1. baddeleyite-type HfO2, Mn atom occupying a Hf lattice site, charge -2, spin 5/2, about C1 symmetry, nucleus: O with 3 Hf at 2.10 to 2.19 Å and 1 Mn at 2.22 Å, 2.22 Å from the atom with the most spin, mean of 2 alike: HSE06 ¹⁷O A-tensor eigenvalue of smallest magnitude -5.07 MHz, ¹⁷O HFC principal value Aii (second largest in magnitude) -5.22 MHz, ¹⁷O HFC principal value Aii (greatest in magnitude) -8.05 MHz, core contribution to the ¹⁷O Fermi contact term 0.42 MHz
2. low quartz (SiO2), C atom occupying an O lattice site paired with a Mg atom occupying a Si lattice site, charge -1, spin 1/2, about C1 symmetry, nucleus: O with 2 Si at 1.59 to 1.63 Å, 2.87 Å from the atom with the most spin: HSE06 ¹⁷O A-tensor eigenvalue of smallest magnitude -16.4 MHz, ¹⁷O HFC principal value Aii (second largest in magnitude) -16.7 MHz, ¹⁷O HFC principal value Aii (greatest in magnitude) -24.2 MHz, core contribution to the ¹⁷O Fermi contact term 1.52 MHz
3. alpha-Al2O3, Ge atom occupying an Al lattice site paired with an Al-site vacancy, charge +1, spin 3/2, about C3 symmetry, nucleus: O with 3 Al at 1.87 to 1.94 Å, with the most spin, mean of 3 alike: HSE06 (remark: a state with opposed spins is lower; the ground state is unsure) ¹⁷O A-tensor eigenvalue of smallest magnitude 24.7 MHz, ¹⁷O HFC principal value Aii (second largest in magnitude) 24.9 MHz, ¹⁷O HFC principal value Aii (greatest in magnitude) -97.7 MHz, core contribution to the ¹⁷O Fermi contact term 34.2 MHz